First-principles data

formula; symmetry; case; method; remark; result
orthorhombic Ba2SiO4; Pnma; B substituting for Si, 1 in 4; DFT (LDA); doubtful: it includes the strain energy of another functional's geometry; substitution energy 3.71 eV
hexagonal Pd2Ge; P-62m; Al substituting for Pd (4-fold site), 8.33% Al; DFT (r2SCAN); -; "unit-cell parameter a 7.038 Å; unit-cell edge length c 3.160 Å; mean distance between the dopant and its 4 nearest neighbours 2.635 Å; ΔV_atom/V_atom 0.300 %"
(11-20) Sc3C surface; R-3m; 6.5 Å thick film; r²SCAN+rVV10; -; computed band gap 0.00 eV
W2Ta2S3Se5; P3m1; neutral Se_{W} defect (site 1 of 2), 48-atom host supercell, chemical potentials taken from the elemental phases; optB88-vdW; doubtful: it includes the strain energy of another functional's geometry; defect formation enthalpy ΔHf 5.08 eV
Mg3Zr4; I4/mmm; -; DFT (PBEsol); -; electronic density of states near the Fermi level (within about 0.4 eV) 0.796 states/eV per atom
(100) Pt8Hf surface; I4/mmm; 16.8 Å thick film; DFT (r2SCAN); -; electronic density of states near the Fermi level (within about 0.2 eV) 0.960 states/eV per atom
Y4AsP2; P21/m; Zr_{Y} defect (next to 4 P), substituted fraction x = 1/16; DFT (r2SCAN); -; electronic density of states near the Fermi level (within about 0.4 eV) 0.544 states/eV per atom
HfTaMn2; P4/mmm; -; MACE-MPA-0 (machine-learned potential); without LO-TO splitting; highest-frequency Γ mode without LO–TO splitting 249 cm-1